Computed values

Within r²SCAN ΔSCF on r²SCAN+rVV10 geometries, a surface Al atom (bonded to 4 O, and to Br of the adsorbate; 1.4 Å below the adsorbate-free surface's top heavy atom) beside reacted SiBr4 (split into Br3HOSi (with OH from the slab, with no bond to the surface) and Br (on Al)) on amorphous Al2O3 with 7.2 OH per nm² (coverage 0.90 per nm²) (remark: its lab check passed, but had no case like this; one small patch, and a learned potential made the glass; the surface is metastable, as it has a lower form; its calibration, in a metal, may not carry over; other products may be lower) is found to have an Al 2p3/2 core-electron binding energy (CEBE) from the adsorbate-free substrate's vacuum level on a scale anchored to one measured line of 79.73 eV.